[r²SCAN] Gd2OSeF2 (space group P63/m): volume = 17 Å³/atom